First-principles data

orthorhombic copper germanium sulphide (Imm2), gold substituting for germanium, 1-in-5 replacement by r2SCAN → energy of substitution 1.29 eV
orthorhombic Co2Cu2Fe2Ge3Sn (Pmm2) by PBEsol → magnetic moment per atom 0.14 μB per atom
orthorhombic Si3Ti2V(010) slab (Amm2), film thickness 9.3 Å by PBEsol → density of states within about 0.2 eV of the Fermi energy 0.794 states/eV per atom
CuCoAs (P4/nmm), neutral As vacancy, 24-atom cell, from the pure elements by PET-OMat-S (machine-learned potential) → ΔEf 2.03 eV
orthorhombic Mo8Nb3W(001) slab (Immm), film thickness 9.5 Å by HSE06 → WF 4.05 eV
monoclinic AuRbS2Se(110) slab (C2/c), film thickness 10.9 Å by PBEsol → EA 3.63 eV
tetragonal Al8Ru (I4/mmm) by LDA (remark: doubtful: it includes the strain energy of another functional's geometry) → enthalpy of formation -0.16 eV atom⁻¹
monoclinic Si4Y3Zn2 (C2/m) by PBEsol → density of states within about 0.4 eV of the Fermi energy 0.302 states/eV per atom
V5W3 (Cmmm) by r²SCAN+SOC → density of states within about 0.4 eV of the Fermi energy 1.098 states/eV per atom
monoclinic ordered Sr0.2Ca0.8S(110) slab (C2/m), film thickness 11.4 Å by r²SCAN+D3(BJ) → EA 2.29 eV
hexagonal barium metatitanate (P63/mmc), vanadium substituting for titanium (site 1 of 2), 1-in-6 replacement by PBEsol (remark: doubtful: the cell's symmetry or starting geometry may have kept it from a lower structure) → energy of substitution 2.30 eV
La2NiSn4 (Amm2), (110) surface, 8.0 Å film by HSE12s → WF 3.56 eV
In3Ga3STe5 (Cm), sheet, 2 layers by r²SCAN+D3(BJ) → cleaving energy 0.26 J/m2
tetragonal Hf2Ir(001) slab (I4/mmm), film thickness 5.2 Å by PBEsol → surface energy per unit area 2.20 J/m2
tetragonal Fe4RhTi5 (P4/mmm) by r2SCAN (remark: doubtful) → cell volume per atom 13.6 Å^3/atom
D022 niobium trialuminide, zirconium substituting for aluminum (site 1 of 2), 1-in-27 replacement by MS-B86bl → density of states within about 0.4 eV of the Fermi energy 0.200 states/eV per atom
BaVO2H (Pmmm), N substituting for O, 1 in 12 by r2SCAN (remark: doubtful: it includes the strain energy of another functional's geometry) → energy of substitution 3.12 eV
Ca3AuSn3Ge2 (P31m) by AM05 → density of states within about 0.4 eV of the Fermi energy 0.406 states/eV per atom
orthorhombic Ni3Sr2(100) slab (Immm), film thickness 6.3 Å by r2SCAN → density of states within about 0.2 eV of the Fermi energy 1.023 states/eV per atom
eta-AuSn4 (Ccce) by BEEF-vdW → density of states within about 0.4 eV of the Fermi energy 0.449 states/eV per atom
AlB2-type vanadium diboride(10-11) slab (P6/mmm), film thickness 15.6 Å by r²SCAN+D3(BJ)-ATM → WF 4.69 eV; vs lab value: VB2 (P6/mmm): work function = 3.88 eV (probably effective work function, thermionic emission)
FePt2Ni (P4/mmm), neutral Ni vacancy, 32-atom cell by r2SCAN → average displacement of first-nearest-neighbor atoms away from the defect site -0.016 Å, largest displacement of a host atom 0.037 Å
hexagonal Co5Si3 (P63/mcm), neutral cobalt vacancy (8-fold site), 32-atom simulation cell, Co-rich chemical potentials by HSE06 (remark: doubtful: it includes the strain energy of another functional's geometry) → ΔEf -1.05 eV
hexagonal GeIrMg (P-62m), aluminum substituting for germanium (next to 3 Ir and 6 Mg), 1-in-9 replacement by MS-PBEl (remark: doubtful: it includes the strain energy of another functional's geometry) → energy of substitution 0.30 eV